DFT results

a fit to the RPA's screening (on r²SCAN's bands) predicts that Be3ZnPo4 (space group P3m1) has an inverse range of the screening of 1.17 Å⁻¹.

r²SCAN+rVV10 gives TlGeCl3 (space group P21/m) a net magnetic moment of 0.00 μB/atom.

DFT (r2SCAN) gives a (011)-oriented intermetallic ZrSn₂ surface (space group #70) a surface energy of 0.79 J/m2.

HSEsol gives Be₇Cu₁₆Si₈SrTe₃₂ (space group #111) a density of 5.65 g/cm³ and an energy above competing phases of 38 meV/atom.

DFT (r2SCAN) predicts that a (112)-oriented surface of Cu₆InGe (copper indium germanide) (space group #123) has a work function of 4.72 eV.

DFT (r2SCAN) predicts that BrNi₂Si₂Sm₂ (space group #115) has a mean surface energy of the equilibrium shape of 0.77 J/m², a share of the equilibrium shape on its main form of face of 49 %, a flatness of the equilibrium shape of 2.45, an elongation of the equilibrium shape of 1, a sphericity of the equilibrium shape of 0.81 and a formation energy of a 5 nm particle of -0.909 eV per atom.

r²SCAN+rVV10 gives the (10-11) surface of Tl3AsSe3 (space group R3m) (remark: may be polar) a surface energy of 0.43 J/m2.

r²SCANh gives Al₁₅As₁₅Ge₂S₁₆Zn₁₆ (space group #160) a volume of 21.3 Å³/atom.

r²SCAN+rVV10 gives the (11-1) surface of Ag2Al2Te3Se (space group C2) a surface energy of 0.44 J/m2.

DFT (r2SCAN) predicts that intermetallic CuGaPb₂ (space group #140) has a formation energy of 0.10 eV/atom.

DFT (r2SCAN) gives the (100) surface of SrCa2SiO5 (space group I4/mcm) an adsorption energy of whole CH4 in r2SCAN of -0.26 eV.

r²SCAN+rVV10 predicts that BiGe16Te15 (space group R-3m) has a volume of 28.8 Å³/atom.

DFT (r2SCAN) predicts that intermetallic Fe₅Ga₂Al (space group #139) has a formation energy of -0.07 eV/atom.

r²SCAN+rVV10 gives Y₂Th₄SnSe₁₂ (yttrium thorium tin selenide) (space group #162) a volume of 32.1 Å³/atom.

r²SCAN, from the Fermi surface gives Ta2W3Ni4 (space group I4mm) a mean plasma frequency of 3.12 eV.

DFT (r2SCAN) gives KZr₃Te₂ (potassium zirconium telluride) (space group #123) a volume of 26.5 Å³/atom.

r²SCAN+rVV10 predicts that a (011)-oriented ordered Ba₁.₅Sr₀.₅C₃ surface (space group #4) has a surface energy of 0.63 J/m2.

DFT (r2SCAN) gives LiZr₃Pd₂N (lithium zirconium palladium nitride) (space group #51) a formation energy of -0.82 eV/atom.

DFT (r2SCAN) predicts that Ni₄Zn₃Ge (nickel zinc germanide) (space group #229) has a net magnetic moment of 0.00 μB/atom.

r²SCAN+rVV10 gives ordered Na₁.₅Li₁.₅Sb (space group #164) a computed band gap of 1.22 eV.

hybrid DFT (HSE06) predicts that ZnSn₃O₇ (zinc tin oxide) (space group #2) has a computed band gap of 2.87 eV.

DFT (r2SCAN) predicts that YAl₃C₃ (yttrium aluminum carbide) (space group #162) has a shear modulus of 117 GPa and a Young's modulus of 278 GPa.

DFT (r2SCAN) gives KMoN₁₂NbSi₆Ta (space group #174) a density of 4.62 g/cm³, an energy above competing phases of 12 meV/atom, a cohesive energy of 6.02 eV/atom and a states at Fermi level of 0.13 per eV per atom.

r²SCAN+rVV10 predicts that CsSr₄N₈ (cesium strontium nitride) (space group #69) has a volume of 18.8 Å³/atom.

DFT (r2SCAN) predicts that intermetallic Hf₄ZnGa₁₁ (space group #99) has a formation energy of -0.40 eV/atom.

DFT (r2SCAN) predicts that intermetallic NbTcOsAl (space group #216) has a bulk modulus of 252 GPa.

the study of a defect (r²SCAN+rVV10, along one configuration coordinate) predicts that C on N's site in HfZrN2IBr (space group Pm) has a room-temperature width of the acceptor's emission band of 0.35 eV and a defect's Huang-Rhys factor of 5.4.

hybrid DFT (HSE06) predicts that MgNiO₁₀SnTi₃ (space group #2) (remark: the magnetic order is undecided) has a net magnetic moment of 0.00 μB/atom.

r²SCAN+U gives O₆Si₂W (space group #60) a computed least direct gap of 2.14 eV.

r²SCAN+rVV10 predicts that Nd2Se2S (space group Pnma) has a formation energy of -2.29 eV/atom.

DFT (r2SCAN) gives a (021)-oriented orthorhombic BFe₃ surface (space group #62) a work function of 4.43 eV.

r²SCAN+rVV10 gives intermetallic Sr₅NiBi₂ (space group #55) a density of 5.41 g/cm³, an energy above competing phases of 86 meV/atom, a cohesive energy of 3.12 eV/atom and a states at Fermi level of 0.18 per eV per atom.